Computed values

Within r2SCAN meta-GGA, SnGa2ZnN4 in Pmm2, orthorhombic (remark: without LO-TO splitting) is found to have a highest zone-center phonon of 693 cm-1.

Within r2SCAN meta-GGA, GaK2F5 in P4/mmm, tetragonal is found to have a density of 2.994 g/cm³, a mean distance to the nearest neighbour of 2.120 Å, a lattice constant a of 5.914 Å, a lattice constant c of 3.852 Å and a mean distance from the Ga site to its 6 nearest neighbours of 1.886 Å.

Within AM05, Co2ZrP2 in P-3m1, trigonal is found to have a volume of 13.6 Å³/atom.

Sc4In3N7 in R-3m was studied in DFT (PBEsol), where its computed smallest direct gap equals 0.906 eV.

Within DFT-LDA, Li2RbPBr6 in R-3, rhombohedral is found to have a formation energy of -1.37 eV/atom.

Fe4Y2SiGe3 in Amm2, orthorhombic was studied in PET-OMat-S (machine-learned potential), where its formation energy equals -0.52 eV/atom.

Ta2VN3 in R32, rhombohedral (cell parameters taken from VW2N3) was studied in HSE12, where its computed band gap equals 0.00 eV.

Within r2SCAN meta-GGA, Fe2Na2OTe2 in I4/mmm, tetragonal (cell parameters taken from Na2Fe2OSe2) is found to have a density of states within about 0.2 eV of the Fermi level of 0.329 states/eV per atom, a spin polarisation near the Fermi level of -57.43 % and a largest spin moment on one atom of 3.366 μB.